Computed values

Q: What does LDA give for CrSi2 (I4/mmm)?
A: The enthalpy of formation is -0.47 eV per atom.
Experimentally, CrSi2 (C40, P6222) has a formation enthalpy of -100.4 kJ/mol (298 K).

Q: What does r2SCAN give for tetragonal NiTaB2 (I41/amd)?
A: The enthalpy of formation is -0.64 eV per atom.

Q: What does rev-vdW-DF2 give for rhombohedral Ta2CTe2 (R-3m)?
A: The enthalpy of formation is -0.44 eV per atom.

Q: What does optB86b-vdW give for rhombohedral As2Te2S (R-3m)?
A: The enthalpy of formation is -0.07 eV per atom.

Q: What does r2SCAN give for orthorhombic AlIn3F6 (Immm)?
A: The enthalpy of formation is -2.60 eV per atom.

Q: What does r2SCAN+rVV10 give for orthorhombic Na2CsAs (Pmmn)?
A: The enthalpy of formation is -0.52 eV per atom.

Task: estimate the r2SCAN result for orthorhombic MoTaS4 (Pmma).
Answer: enthalpy of formation -1.08 eV per atom

Task: estimate the r2SCAN result for monoclinic AgCu2Na2KP2 (P2/c).
Answer: enthalpy of formation -0.42 eV per atom

Q: What does r2SCAN give for orthorhombic Nb2LiO4N (Cmcm)?
A: The enthalpy of formation is -2.45 eV per atom.

Task: estimate the r2SCAN+rVV10 result for HgSbF7 (Pnma).
Answer: enthalpy of formation -2.22 eV per atom

Q: What does r2SCAN give for trigonal TiCu2TeS2 (P-3m1)?
A: The enthalpy of formation is -0.66 eV per atom.

Task: estimate the PBEsol result for rhombohedral TaCuO3 (R-3c).
Answer: enthalpy of formation -2.06 eV per atom